Mg2Rh2Ge [Immm] by r2SCAN -> V/N 16.8 Å^3/atom